Calculated properties

hybrid DFT (HSE06) predicts that O vacancy with added H near the amorphous SiO₂/amorphous InGaZnO₄ interface (depth in a-InGaZnO₄ = 0.7 Å, relative to interface 2) (remark: one site in one model; a lower structure may be missing; the passivant doesn't stay bonded at the defect; binding against interstitial H probably comes from the glass's unlike sites, not an attraction; includes a wider rearrangement of the stack; its depth differs with its charge; not checked against measurements) has a H binding energy relative to interstitial H 4.1 Å into a-SiO₂, positive if bound, E_F at midgap of a-InGaZnO₄ of 0.69 eV.